First-principles data

When a C atom (bonded to 2 H, N and C) of intact adsorbed HNEtMe on clean Mo(110) (adsorbate coverage of 0.89 per nm²) is calculated with PBEsol ΔSCF on r2SCAN+rVV10 geometries (remark: its lab check passed, but had no case like this), the C 1s core-level binding energy relative to EF (calibrated against one experimental peak) is 285.96 eV. When a complex of aluminum-site silicon and oxygen-site carbon in α-Al2O3 (charge 0, spin 1/2, about C1 symmetry, nucleus: Al with 5 O at 1.87 to 2.05 Å and 1 C at 2.04 Å, 2.04 Å from the atom with the most spin) is calculated with DFT-HSE06 (remark: the isotropic part lacks core polarization), the ²⁷Al Fermi contact coupling A_iso is 66.4 MHz and the b(²⁷Al) = (A∥ − A_iso)/2 is 7.33 MHz. We ran r2SCAN molecular dynamics on the recoil ejection of Hf(NH3) from the surface of aminated monoclinic HfO2(001), with 3.8 bridging NH2 and 3.8 bridging OH per nm², then modified (added HF: 0.9 per nm²) (outward normal recoil of the entire Hf(NH3) group, E = 19.27 eV (5 Hf-O + 1 Hf-F bonds to the substrate, Hf depth 2.72 Å from the topmost atom), 1.06 nm² lateral cell, 0 K, 1 trajectory, ejected fragment = kicked atoms + ligands carried along − any that split off) (remark: may be off, as the trajectory didn't conserve energy well) and found that its maximum restoring force on the departing fragment is 6.74 eV/Å and its rise of the leaving fragment at the point of greatest force pulling it back is 1.57 angstrom. We ran DFT-r2SCAN on a complex of the beryllium vacancy and beryllium-site titanium in wurtzite BeO [P63mc] (minimum-energy geometry along the jump path) (remark: a rival form or path lies close; not checked against measurements) and found that its minimum principal component of the elastic dipole tensor for q = 0 (positive = expansive) is 3.5 eV, its intermediate eigenvalue of the elastic dipole tensor in charge state 0 (positive for lattice expansion) is 13.6 eV and its largest principal value of the elastic dipole tensor in charge state 0 (positive for lattice expansion) is 18.4 eV.